First-principles data

Task: estimate the DFT-PBEsol result for the (010) surface of FeNiB (Ima2) (7.5 Å film).
Answer: average nearest-neighbour interatomic distance 2.030 angstrom, film thickness measured between the outermost atomic centers 6.534 angstrom and minimum nearest-neighbour distance 1.905 angstrom

Q: What does DFT-PBE give for a (001) film of TiSi2 (about 7 Å thick, with Sn for the outermost Si)?
A: The average nearest-neighbour interatomic distance is 2.593 angstrom, the thickness t measured between outermost atomic centres is 6.532 angstrom and the substituent–host nearest-neighbor distance in the film is 2.793 angstrom.

Task: estimate the DFT-r2SCAN result for the (110) facet of zinc-blende ZnO (thickness t = 9.7 Å).
Answer: average nearest-neighbour interatomic distance 1.927 angstrom, film thickness measured between the outermost atomic centers 8.084 angstrom and minimum nearest-neighbour distance 1.858 angstrom

Task: estimate the DFT-PBEsol result for the (010) facet of orthorhombic Na₂MnCl₄ (No. 55) (thickness t = 17.6 Å).
Answer: average nearest-neighbour interatomic distance 2.553 angstrom, film thickness measured between the outermost atomic centers 16.29 angstrom and minimum nearest-neighbour distance 2.409 angstrom